First-principles data

When thermal ALD of WSi2 on the Si-terminated (112) face of WSi2 in its tetragonal structure (W(CH3)6 pulse then SiH3CH3 pulse) (doses: 10 Pa for 2 s then 100 Pa for 10 s, with 5 s purges) is calculated with a mean-field microkinetic model on optB88-vdW//rev-vdW-DF2 (worse than guessing on published processes) (remark: this model missed its lab check; growth from the precursor alone may be false; the model has no sink for the precursor's carbon, so any that stays limits growth; saturation is unsure, as dense layers rebuild the surface; self-limited growth, with solid C favoured; the precursor alone deposits more if its residues can form a compound), the net Si GPC at 300 °C is 0.50 atoms/nm², the net W GPC at 300 °C is 0.25 atoms/nm², the net Si GPC at 400 °C is 1.7 atoms/nm² and the net W GPC at 400 °C is 0.86 atoms/nm².